Zn5Cu4 (I4/mmm) by SCAN+rVV10 -> density of states within about 0.2 eV of the Fermi level 0.205 states/eV per atom
GaAl3PSb3 (R3m), (11-20) surface, 6.4 Å film by PBEsol -> density of states within about 0.2 eV of the Fermi level 0.162 states/eV per atom
Nb8V2Mo (C2/m), (100) surface, 15.1 Å film by HSEsol -> density of states within about 0.2 eV of the Fermi level 0.993 states/eV per atom
PdMgF4, thin film exposing the (010) face, ~13 Å thick ({110} of the parent tetragonal lattice) by HSE06 -> density of states within about 0.2 eV of the Fermi level 0.256 states/eV per atom
(11-20)-oriented GaAu2Sr surface (P6_3/mmc), thickness t = 11.3 Å by HSE06 (remark: doubtful) -> density of states within about 0.2 eV of the Fermi level 0.508 states/eV per atom
PdTa8, thin film exposing the (100) face, ≈10 Å thick, Ta → Nb substitution at the outermost Ta sites by r2SCAN -> density of states within about 0.2 eV of the Fermi level 1.044 states/eV per atom
(110)-oriented Pd4Ti surface (I4/m), thickness t = 4.4 Å by r2SCAN+SOC -> density of states within about 0.2 eV of the Fermi level 0.962 states/eV per atom
(010)-oriented NiRhY3 surface (P2_1/m), thickness t = 7.9 Å by PBEsol -> density of states within about 0.2 eV of the Fermi level 0.879 states/eV per atom